Computed values

When the neutral Te vacancy (site 4 of 9) in trigonal Bi2InSb3Te9 in P3m1 (supercell size: 45 atoms) is calculated with rVV10, the calculated energy gap between occupied and unoccupied states is 0.117 eV.

We ran PET-OMAD-S (machine-learned potential) on Mg substituting for In in InSbSnS in R3m (1 in 8) and found that its ΔE_sub is -0.66 eV.

We ran MACE-MPA-0+D3(BJ) (machine-learned potential) on AgGaP2S6 in C2 and found that its shear modulus (VRH average) is 18.75 GPa, its polycrystalline Young's modulus (Hill) is 47.77 GPa and its Poisson's ratio (Voigt–Reuss–Hill average) is 0.274.

When Bi substituting for Te in K2Li2SeTe in P4mm (1 in 4) is calculated with r²SCAN, the net spin magnetization integrated over the cell is 1 Bohr magnetons and the largest on-site spin moment is 0.373 Bohr magnetons.